Simulation summary

- Ni3Pt3Ga2 [Pmmm]: r²SCAN bulk modulus 216 GPa
- LuTiO3 [Pnma]: r²SCAN+U avg. Bader charge (Lu) 2.19 e, avg. Bader charge (Ti) 2.03 e, avg. Bader charge (O) -1.41 e
- Pt3Cu2Zn [P-3m1]: r²SCAN zinc electric field gradient (Vzz) 0.25 ×10²¹ V/m², electric field gradient asymmetry η at the zinc nucleus 0.00, Zn NQCC (absolute value) 0.750 MHz, Zn NQR frequency ν_NQR (highest line) 0.225 MHz
- C24H36N2O6S2 [P-1]: r²SCAN+rVV10 E above hull 113 meV per atom, cohesive energy of the solid 4.61 eV per atom, D_calc 1.40 g cm⁻³
- Y2TiPt2In3 [Amm2]: r²SCAN Y 4d projected DOS at the Fermi level (states/eV per Y atom) 0.52, Ti 3d projected DOS at the Fermi level (states/eV per Ti atom) 1.21, Pt 5d projected DOS at the Fermi level (states/eV per Pt atom) 0.17, In 5s projected DOS at the Fermi level (states/eV per In atom) 0.033, In 5p projected DOS at the Fermi level (states/eV per In atom) 0.30
- CrIr2Pd [R-3m]: r²SCAN volume-specific absorption cross-section σ_abs/V of a small sphere in H₂O (400–700 nm) 9.3 μm²/μm³, volume-specific absorption cross-section σ_abs/V of a small sphere in H₂O (700–1350 nm) 2.6 μm²/μm³
- Ba3AsN [Pnma]: r²SCAN+rVV10 mean atoms-in-molecules (AIM) basin volume for Ba 29.1 Å3, mean atoms-in-molecules (AIM) basin volume for As 47.1 Å3, mean atoms-in-molecules (AIM) basin volume for N 20.1 Å3
- Cs2MgMnBr6 [R-3m]: r²SCAN+U+rVV10 mean atoms-in-molecules (AIM) basin volume for Cs 37.6 Å3, mean atoms-in-molecules (AIM) basin volume for Mg 5.9 Å3, mean atoms-in-molecules (AIM) basin volume for Mn 12.0 Å3, mean atoms-in-molecules (AIM) basin volume for Br 36.9 Å3
- C12H10CoKN10 [C2/c]: r²SCAN+rVV10 elastic stiffness constant C11 23.2 GPa, elastic stiffness constant C12 12.6 GPa, elastic stiffness constant C13 17.1 GPa, elastic stiffness constant C22 47.1 GPa, elastic stiffness constant C23 22.0 GPa, elastic stiffness constant C33 31.9 GPa
- FrBiCl14 [P1]: r²SCAN+rVV10 avg. Bader charge (Fr) 0.92 e, avg. Bader charge (Bi) 1.72 e, avg. Bader charge (Cl) -0.19 e
- NiP2S6 [C2]: r²SCAN+rVV10 bulk modulus 30 GPa
- Na2CeNpTe4 [P2/m]: r²SCAN+rVV10 E above hull 0.0 meV per atom, cohesive energy of the solid 4.15 eV per atom, D_calc 5.85 g cm⁻³, formation energy with SOC -1.424 eV per atom
- BaNi2F6 [P-31m]: r²SCAN+U atomic volume 15.2 Å³ per atom
- Y3HfIr4 [P4/mmm]: r²SCAN DOS at EF with SOC 0.40 per eV per atom, atomization energy per atom with SOC 6.37 eV per atom
- Ca2RuGa2 [Immm]: r²SCAN Ca 3d projected DOS at the Fermi level (states/eV per Ca atom) 0.31, Ru 4d projected DOS at the Fermi level (states/eV per Ru atom) 0.72, Ga 4s projected DOS at the Fermi level (states/eV per Ga atom) 0.022, Ga 4p projected DOS at the Fermi level (states/eV per Ga atom) 0.48
- YNi6Si4 [P-6m2]: r²SCAN interband imaginary permittivity ε″ at 0.5 eV 69, interband imaginary permittivity ε″ at 0.75 eV 49, interband imaginary permittivity ε″ at 1 eV 26, interband imaginary permittivity ε″ at 1.25 eV 21, interband imaginary permittivity ε″ at 1.5 eV 16, interband imaginary permittivity ε″ at 2 eV 18
- FePd5Pt6 [Cmmm]: r²SCAN Fe 3d projected DOS at the Fermi level (states/eV per Fe atom) 0.34, Pd 4d projected DOS at the Fermi level (states/eV per Pd atom) 0.88, Pt 5d projected DOS at the Fermi level (states/eV per Pt atom) 0.93
- SiICl2 [C2/m]: HSE06 calculated lowest direct bandgap 4.72 eV, calculated SOC-corrected band gap 4.43 eV, calculated lowest direct bandgap including spin-orbit interaction 4.60 eV
- PuVF6 [C2/m]: r²SCAN+U μ0M 0.58 T
- YPdCuSn2 [I-4m2]: r²SCAN Fermi-level density of states 0.35 per eV per atom
- RbScCr2O8 [P-3m1]: r²SCAN Rb 4p orbital occupancy per atom 6.0, centroid of the occupied Rb 4p PDOS (E_VBM = 0) -8.05 eV, Sc 3d orbital occupancy per atom 1.1, centroid of the occupied Sc 3d PDOS (E_VBM = 0) -2.91 eV, Cr 3d orbital occupancy per atom 3.9, centroid of the occupied Cr 3d PDOS (E_VBM = 0) -3.68 eV
- BaAuSb [I4_1md]: r²SCAN+rVV10 color coordinate L* 74, a* 3, CIE b* 12, C*ab 12
- FeSi4As4 [P1]: r²SCAN electron effective mass me* at 16° to [101] 0.30 m₀, electron effective mass me* at 10° to [11−1] 0.86 m₀, electron effective mass me* at 11° to [1−10] 2.4 m₀
- K2Pu2HfSe6 [C2/m]: HSE06 calculated lowest direct bandgap 2.24 eV
- Ti10Ga6N [P-31m]: r²SCAN N 2p orbital occupancy per atom 4.2, centroid of the occupied N 2p PDOS (EF = 0) -4.89 eV
- La2NiRhGe4 [Amm2]: r²SCAN interband imaginary permittivity ε″ at 3 eV 12, interband imaginary permittivity ε″ at 5 eV 9.5
- HoO(NO3) [Pcca]: r²SCAN+rVV10 conduction-band effective mass 12.00 m₀
- PtCuZnGa [F-43m]: r²SCAN reflectance at 450 nm 40 %, reflectance at 550 nm 40 %, reflectance at 633 nm 88 %, reflectance at 650 nm 89 %
- Co6ZnIn5 [Cmmm]: r²SCAN avg. Bader charge (Co) -0.25 e, avg. Bader charge (Zn) 0.16 e, avg. Bader charge (In) 0.27 e
- LaCu2Al [P6_3/mmc]: r²SCAN real permittivity ε′ at 633 nm -8.8, Im(ε) at 633 nm 12
- MgZnO2 [P3m1]: r²SCAN elastic stiffness constant C11 185 GPa, elastic stiffness constant C12 122 GPa, elastic stiffness constant C13 77.8 GPa, elastic stiffness constant C33 318 GPa, elastic stiffness constant C44 31.9 GPa, elastic stiffness constant C14 -6.2 GPa
- HfPd7Ge2 [I4/mmm]: r²SCAN reflectance at 450 nm 58 %, reflectance at 550 nm 59 %, reflectance at 633 nm 56 %, reflectance at 650 nm 55 %